formula; space group; method; magnetic moment [μ_B/atom]
monoclinic TaHfLaO6; P21/m; r2SCAN+rVV10; 0.00
tetragonal Cu4BiO4; P4/mmm; r2SCAN+rVV10; 0.00
rhombohedral InHgLiSb2; R3m; r2SCAN+rVV10; 0.00
Ti4Mn; R-3c; r²SCAN; 0.17
monoclinic MgCN2; C2/m; r2SCAN+rVV10; 0.00
Co3AsP; Fd-3m; r2SCAN+rVV10; 0.00
trigonal BaGeTeO6; P312; r²SCAN; 0.00
monoclinic Fe5B12N12S5; C2/m; r²SCAN; 0.00
orthorhombic ZrAl2BaO6; Pbcn; r²SCAN; 0.00
orthorhombic Zn2NCl; Pna21; HSE06; 0.00
cubic Ni2Mn2SbTe; F-43m; r²SCAN; 1.50
antiperovskite Mg3AsN; -; r²SCAN; 0.00